* monoclinic Ga6As5Sb [Cm]: GFN1-xTB (tight binding) bulk modulus 56 GPa
* orthorhombic CuAl5 [Pmmn]: EAM (force field) bulk modulus 120 GPa
* ZnCo [Pm-3m]: DFT (PBEsol) bulk modulus 184 GPa
* orthorhombic Sc2AlGaN4 [Pmmm]: PET-OMat-S (machine-learned potential) bulk modulus 200 GPa
* CdGeN2 [P3m1]: DFT (PBE) bulk modulus 112 GPa
* orthorhombic MgZnSnO4 [Imma]: DFT (PBEsol) bulk modulus 159 GPa
* S [P3121]: DFT (LDA) bulk modulus 23 GPa [observed: S (Fddd): bulk modulus = 7.8 GPa (298 K)]
* zinc blende gallium arsenide: bond-order (force field) bulk modulus 75 GPa [observed: bulk modulus = 74.66 GPa (298 K, isothermal)]
* trigonal In5ScN6 [P31m]: GFN1-xTB (tight binding) bulk modulus 80 GPa
* KNaVF6 [F-43m]: MACE-MPA-0 (machine-learned potential) bulk modulus 27 GPa
* monoclinic HfZr2TiSi4 [Pm]: PET-OMat-S (machine-learned potential) bulk modulus 143 GPa
* tetragonal TaTiRu2 [P4/mmm]: MACE-MPA-0 (machine-learned potential) bulk modulus 225 GPa